Computed values

At the the RPA on the volume (on r2SCAN's orbitals) level, sulvanite-type Cu3TaSe4 shows a RPA equilibrium volume of 22.45 Å3/atom. According to DFT (r2SCAN), Ba2GaO3 in Pc has a V/N of 19.6 Å3/atom. At the DFT (r2SCAN) level, tetragonal LiCuAl2S4 in I-4, no. 82 shows a calculated energy gap of 2.72 eV. At the r2SCAN+rVV10 level, tetragonal Pb3S in P4/nmm, no. 129 shows a formation energy of -0.32 eV/atom.